With r²SCAN+U+rVV10, we obtain for tetragonal Cs<sub>2</sub>CuHgCl<sub>6</sub> in I4/mmm an energy above hull (E<sub>hull</sub>) of 0.0 meV per atom, a theoretical density of 4.41 g/cm³ and a DFT+SOC formation energy of -1.441 eV atom⁻¹.